Simulation summary

With SevenNet-l3i5 (machine-learned potential), we obtain for orthorhombic Sn$_{4}$Co (Ccce) a ΔH$_{f}$ of -0.08 eV/atom.
Calculations on rhombohedral Sn$_{4}$Ge$_{5}$Si$_{5}$ (R3m) with vdW-DF2 yield a ΔH$_{f}$ of 0.13 eV/atom.
Calculations on hexagonal PdZrSi (P6$_{3}$mc) with SCAN (remark: doubtful: it includes the strain energy of another functional's geometry) yield a ΔH$_{f}$ of -0.97 eV/atom.
With GGA-PBEsol, we obtain for tetragonal BiPd$_{6}$Ti (P4/mmm) a ΔH$_{f}$ of -0.46 eV/atom.
Calculations on CdHg2Te3 (F222) with DFT-LDA (remark: doubtful: it includes the strain energy of another functional's geometry) yield a ΔH$_{f}$ of -0.05 eV/atom.
With DFT-LDA, we obtain for tetragonal IrMnCaGe$_{2}$ (I$\bar{4}$m2) a ΔH$_{f}$ of -0.53 eV/atom.
Calculations on monoclinic Cd$_{2}$Sn$_{2}$Se$_{3}$Te (C2/m) with PET-MAD-S 1.6+D3(BJ) (machine-learned potential) yield a ΔH$_{f}$ of -0.49 eV/atom.
Calculations on monoclinic Ga$_{4}$In$_{3}$AlP$_{6}$Sb$_{2}$ (Pm) with r²SCAN yield a ΔH$_{f}$ of -0.36 eV/atom.